* α-Al2O3 (R-3c), La on Al's site next to Y on Al's site, charge +2, spin 1, about C1 symmetry, nucleus: O with 3 Al at 1.86 to 1.92 Å, 1 O at 2.11 Å and 1 La at 2.24 Å, 2.11 Å from the atom with the most spin: r²SCAN on HSE06 geometries nuclear quadrupole coupling constant of ¹⁷O -4.17 MHz, integrated spin magnetization in the atom's Voronoi volume 0.309 electrons
* periclase (MgO), Ga(Mg)–V(Mg), charge 0, spin 1/2, about Cs symmetry, nucleus: O with 6 Mg at 2.08 to 2.14 Å, 2.93 Å from the atom with the most spin: r²SCAN on HSE06 geometries (remark: HSE06, which gave the structure, may spread the hole too far) nuclear quadrupole coupling constant of ¹⁷O -0.86 MHz, integrated spin magnetization in the atom's Voronoi volume 0.040 electrons
* monoclinic HfO2 (P21/c), interstitial Rh, charge 0, spin 1/2, about C1 symmetry, nucleus: O with 3 Hf at 2.07 to 2.15 Å and 1 Rh at 2.30 Å, 2.3 Å from the atom with the most spin: r²SCAN on HSE06 geometries (remark: this charge is never the stable one) nuclear quadrupole coupling constant of ¹⁷O -1.76 MHz, integrated spin magnetization in the atom's Voronoi volume 0.073 electrons